| crystal | space group | theory | calculated absorption threshold measured from the band-gap energy [eV] | direct optical absorption onset E_onset at 10 μm⁻¹ [eV] | direct contribution to the absorption coefficient at 589 nm [per μm] | ideal solar cell efficiency for a 0.5 μm thick absorber with direct absorption only [%] |
|---|---|---|---|---|---|---|
| Ag2 Bi1 S4 Y1 | P2/m, #10 | r2SCAN shifted to the HSE06 gap | 1.01 | 2.70 | 0.16 | 8.7 |